Computed values

* ZrF₄ (bulk) in C2/c, etch reaction ZrF4(s) + 3 CF3COOH(g) → ZrF(CF3COO)3(g) + 3 HF(g): ωB97M-V//r2SCAN+rVV10 (remark: only r2SCAN+rVV10 has a lab check's verdict) total reaction energy per atom removed 3.14 eV
* bulk AlF3 in R-3c, etch reaction AlF3(s) + 2 CH4(g) → AlF(CH3)2(g) + 2 HF(g): HSE06-D3(BJ)//r2SCAN+rVV10 (remark: only r2SCAN+rVV10 has a lab check's verdict) total reaction energy per atom removed 6.67 eV
* amorphous Al2O3 with 7.2 F per nm², reaction Al* + 3 F* + HCOOH(g) → Al vacancy + AlF2(HCOO)(g) + HF(g) at a top Al atom (originally bonded to 2 O and 2 F), 1.11 nm² cell: r2SCAN+rVV10 (remark: this method missed its lab check on which materials etch; one patch of a glass that a learned potential made; the surface is metastable, as it has a lower form) total reaction energy per atom removed 2.97 eV
* HfF₄(100), reaction Hf* + 4 F* + H(Me2amd)(g) → Hf vacancy + HfF3(Me2amd)(g) + HF(g) (Me2amd = N,N'-dimethylacetamidinate) at a top Hf atom (originally bonded to 6 F), A = 1.52 nm² per surface cell: ωB97M-V//r2SCAN+rVV10 (remark: r2SCAN+rVV10 missed its lab check on which materials etch) total reaction energy per atom removed 3.83 eV